- C10H11Br3N4NiO (P-1): r2SCAN+rVV10 average Bader volume of Ni 9.6 Å3, average Bader volume of C 9.9 Å3, average Bader volume of O 16.6 Å3, average Bader volume of N 13.2 Å3, average Bader volume of H 5.6 Å3, average Bader volume of Br 38.4 Å3
- MgCd3Te4 (P-43m): r2SCAN shifted to the HSE06 gap with spin–orbit coupling RI (long-wavelength limit) 2.53, clamped-ion dielectric permittivity ε(∞) 6.42, n at 589 nm 2.85, energy at which direct absorption first reaches 1 per micrometre 1.80 eV, calculated absorption threshold measured from the band-gap energy 0.06 eV, energy at which direct absorption first reaches 10 per micrometre 3.00 eV
- RbLu(SeO3)2 (P63mc): r2SCAN meta-GGA number of electrons in occupied 4p states per Rb atom 6.0, occupied Rb 4p band centre relative to the VBM -8.80 eV, number of electrons in occupied 5d states per Lu atom 1.3, occupied Lu 5d band centre relative to the VBM -3.33 eV, number of electrons in occupied 4f states per Lu atom 14, occupied Lu 4f band centre relative to the VBM -1.90 eV
- ZrRhIn (P-62m): r2SCAN meta-GGA formation energy from the elements -0.72 eV/atom
- CaHfZrIr2 (I-4m2): r2SCAN meta-GGA ε″ (interband, 3 eV) 9.9, ε″ (interband, 5 eV) 11
- Li2SnBr6 (R-3): r2SCAN+rVV10 effective mass of holes in the a–b plane 4.4 m0, c-axis hole effective mass 1.1 m0
- Pd5CuZn2 (Pbam): r2SCAN meta-GGA partial DOS of Pd 4d states at EF per eV and Pd atom 0.36, partial DOS of Cu 3d states at EF per eV and Cu atom 0.28, partial DOS of Zn 3d states at EF per eV and Zn atom 0.010
- Ba3Fe2HfO8 (P-3m1): r2SCAN+U separation of the two highest valence bands in the VBM spin channel 0.00 eV
- LaYO2I2 (P4mm): r2SCAN+rVV10 shifted to the HSE06 gap refractive index at 589 nm (E ⊥ c) 2.20, nc(589 nm) 2.09
- TiRhCuGa (F-43m): r2SCAN meta-GGA partial DOS of Ti 3d states at EF per eV and Ti atom 1.54, partial DOS of Rh 4d states at EF per eV and Rh atom 0.48, partial DOS of Cu 3d states at EF per eV and Cu atom 0.31, partial DOS of Ga 4s states at EF per eV and Ga atom 0.032, partial DOS of Ga 4p states at EF per eV and Ga atom 0.45
- Nb6PtCu (Pm-3): r2SCAN meta-GGA modulus of elasticity in shear 82.9 GPa, Young's modulus of elasticity 218 GPa, Poisson's ratio σ 0.32, density ρ 9.98 g/cm^3, bulk modulus of elasticity 197 GPa, universal elastic anisotropy (AU) 0.73
- Co4Al11 (P-1): r2SCAN meta-GGA optical absorption per unit volume of a small spherical particle in water between 400 and 700 nm 9.3 μm²/μm³, optical absorption per unit volume of a small spherical particle in water between 700 and 1350 nm 4.7 μm²/μm³